Calculated properties

intermetallic CaRhCu in Imma; r2SCAN+rVV10; incompressibility: 110 GPa
potassium silver phosphide (K2AgP) in Cmcm; r2SCAN+rVV10; incompressibility: 27 GPa